Computed values

clean Ge(001)-(2×1) apart from the reaction site, reaction GeCl3* → GeCl2* + Cl* (decomposition of an adsorbed fragment; the group's Cl moves to a surface Ge atom that is two bonds from its site, and its Ge atom bonds to a surface Ge atom that is two bonds from its site) at the two atoms of one dimer (Ge-GeCl3 and Ge-Cl), 2.56 nm² cell by r2SCAN+rVV10 (remark: a state with two lone dangling bonds may have a lower, spin-polarized form; other bonds change too) → Cl-Ge internuclear distance across the new bond in the optimized product structure 2.18 angstrom, product-state bond length of the newly formed Ge–Ge bond 2.56 angstrom